Calculations on a slab model of the antipolar orthorhombic Pbca HfO₂ (201) surface (free-standing, 7 cation layers) (indexed on a 10.0 × 5.2 × 5.0 Å cell, bare) with one-shot HSE06 on r2SCAN+rVV10 orbitals and geometries (remark: not checked against measurements) yield a surface energy (mean of both faces) of 1.6 J/m2, an energy relative to the bulk monoclinic (P21/c) phase of 579.3 meV per cation and an energy of the crystal that it was cut from relative to the bulk monoclinic (P21/c) phase of 56.9 meV per cation.